crystal & symmetry & case & method & remark & total magnetization of the cell [μ_B] & largest atomic spin magnetic moment [μ_B] \\
\hline
pyrite-type PbO2 & Pa-3 & Rh substituting for Pb, 1 in 8 & GGA-PBEsol & doubtful: the moment doesn't fit the electron count, so bands are partly filled on this k-mesh & 1.466 & 0.670 \\